Computed values

Ga3Ir4Mg in P4/mmm by r²SCAN => intensity reflection coefficient at 450 nm 45 %, intensity reflection coefficient at 550 nm 45 %, intensity reflection coefficient at 633 nm 46 %, intensity reflection coefficient at 650 nm 46 %
AcFeTcO6 in P312 by r2SCAN+U => energy above the convex hull 62 meV/atom, density 6.35 g/cm³, formation enthalpy with spin-orbit coupling -2.263 eV atom⁻¹
Bi2IrRhZr2 in Pm, 193Ir Mössbauer effect by r²SCAN => ⟨δ⟩ relative to Ir metal 0.32 mm/s
Ba2Pt6ZnAs in C2/m by r²SCAN => magnitude of C_Q(Zn) 27.1 MHz, highest ν_NQR(Zn) 8.02 MHz, As-site V_zz 4.52 ×10²¹ V/m², EFG asymmetry parameter η at the As site 0.72, magnitude of C_Q(As) 34.0 MHz, highest ν_NQR(As) 18.4 MHz
ZnAg2F5 in Cmcm by r²SCAN => avg. Bader charge (Ag) 1.04 e, avg. Bader charge (Zn) 1.51 e, avg. Bader charge (F) -0.72 e
HfCs2Se3 in Cmcm by r2SCAN+rVV10 shifted to the HSE06 gap => a-axis refractive index at 589 nm 2.23, b-axis refractive index at 589 nm 2.26, refractive index n_c at 589 nm 2.68
Al2La4O9 in P2_1/c by r²SCAN => formation energy from the elements -3.63 eV atom⁻¹
Ga2Zn4Ba3 in C2/m by r²SCAN => calculated band gap 0.00 eV